According to r²SCAN, the interface between ErAu2 and diamond(100) has a γ_int of 2.89 J m-2.
According to r²SCAN, Ti5Si3 on Ge(111) has a γ_int of 0.60 J m-2.